DFT results

Ru4SbP (P4mm) by DFT-r2SCAN => electronic DOS in a window of about ±0.2 eV centered on the Fermi energy 0.807 states/eV per atom